Ru(0001) with 1 ML of H in fcc sites, surface Ru atom (bonded to 4 H and 9 Ru; 0.1 Å above the adsorbate-free surface's top heavy atom) beside adsorbed atomic H, coverage 0.99 per nm² by r2SCAN ΔSCF on r2SCAN+rVV10 geometries → binding energy E_b of the ruthenium 3d5/2 level with respect to the Fermi energy after calibration to one experimental line 279.99 eV, Ru 3d5/2 CLS relative to the substrate component -0.01 eV, initial-state term of ΔE_B(Ru 3d5/2) relative to the substrate line -0.11 eV, final-state relaxation term in BE(Ru 3d5/2) − BE(substrate Ru 3d5/2) 0.10 eV
bare, unpassivated (110) RuAl, surface Ru atom (bonded to 6 Al and 4 Ru, and to C and Al of the adsorbate; 0.2 Å above the adsorbate-free surface's top heavy atom) beside intact adsorbed AlMe2(OiPr), coverage 1.00 per nm² by RPBE ΔSCF on r2SCAN+rVV10 geometries (remark: its lab check passed, but had no case like this; its calibration, in a metal, may not carry over; at best metastable, as a reacted form is lower) → binding energy E_b of the ruthenium 3d5/2 level with respect to the Fermi energy after calibration to one experimental line 278.89 eV